We ran DFT (r2SCAN) on trigonal NaCd2Bi2 [P-3m1] and found that its volume is 31.0 Å3/atom.